Calculated properties

formula & symmetry & theory & result \\
\hline
Sr$_2$AgAs$_2$ & C2/m & r²SCAN+rVV10 & mean Bader basin volume (Sr) 20.0 Å³; mean Bader basin volume (Ag) 24.5 Å³; mean Bader basin volume (As) 33.7 Å³ \\
ZnMn3Nb2O9 & P3c1 & r²SCAN+U & mean Bader basin volume (Zn) 9.5 Å³; mean Bader basin volume (Mn) 9.9 Å³; mean Bader basin volume (Nb) 9.3 Å³; mean Bader basin volume (O) 12.8 Å³ \\
BiCr2GeO8 & Cmmm & r²SCAN+U & mean Bader basin volume (Bi) 12.2 Å³; mean Bader basin volume (Cr) 7.4 Å³; mean Bader basin volume (Ge) 6.1 Å³; mean Bader basin volume (O) 11.7 Å³ \\
Sr$_2$Bi$_3$ & Immm & r²SCAN+rVV10 & mean Bader basin volume (Sr) 21.7 Å³; mean Bader basin volume (Bi) 44.0 Å³ \\
BaPdAl & Pbcm & r2SCAN & mean Bader basin volume (Ba) 29.1 Å³; mean Bader basin volume (Pd) 30.3 Å³; mean Bader basin volume (Al) 15.9 Å³ \\
Gd$_2$SiI$_2$ & P$\bar{3}$m1 & r²SCAN+rVV10 & mean Bader basin volume (Gd) 18.9 Å³; mean Bader basin volume (Si) 34.5 Å³; mean Bader basin volume (I) 46.5 Å³ \\
BaP & P$\bar{6}$2m & r²SCAN+rVV10 & mean Bader basin volume (Ba) 30.2 Å³; mean Bader basin volume (P) 35.9 Å³ \\
Mg2HfRh3 & P-3m1 & r2SCAN & mean Bader basin volume (Mg) 5.2 Å³; mean Bader basin volume (Hf) 12.8 Å³; mean Bader basin volume (Rh) 23.3 Å³ \\
Zr$_3$Cu & Imm2 & r2SCAN & mean Bader basin volume (Zr) 20.1 Å³; mean Bader basin volume (Cu) 20.9 Å³ \\
Ca$_2$Ag$_3$InGa$_4$ & P$\bar{4}$m2 & r2SCAN & mean Bader basin volume (Ca) 15.1 Å³; mean Bader basin volume (Ag) 24.4 Å³; mean Bader basin volume (In) 23.5 Å³; mean Bader basin volume (Ga) 21.0 Å³ \\
NiSbP & P2$_1$/c & r2SCAN & mean Bader basin volume (Ni) 12.1 Å³; mean Bader basin volume (Sb) 21.8 Å³; mean Bader basin volume (P) 17.9 Å³ \\
Sc$_2$IrPdAl$_4$ & Amm2 & r2SCAN & mean Bader basin volume (Sc) 11.6 Å³; mean Bader basin volume (Ir) 36.7 Å³; mean Bader basin volume (Pd) 31.2 Å³; mean Bader basin volume (Al) 11.7 Å³ \\
LuTi$_2$Ga$_4$ & I4/mmm & r2SCAN & mean Bader basin volume (Lu) 15.5 Å³; mean Bader basin volume (Ti) 12.1 Å³; mean Bader basin volume (Ga) 20.3 Å³ \\
Cu3Ga4Se8 & P-4 & r2SCAN & mean Bader basin volume (Cu) 15.0 Å³; mean Bader basin volume (Ga) 14.7 Å³; mean Bader basin volume (Se) 29.4 Å³ \\
Hf$_3$Ti$_2$As$_3$ & P6$_3$/mcm & r2SCAN & mean Bader basin volume (Hf) 16.4 Å³; mean Bader basin volume (Ti) 11.2 Å³; mean Bader basin volume (As) 22.4 Å³ \\
KLi$_2$As & Pmmn & r2SCAN & mean Bader basin volume (K) 25.1 Å³; mean Bader basin volume (Li) 4.2 Å³; mean Bader basin volume (As) 59.6 Å³ \\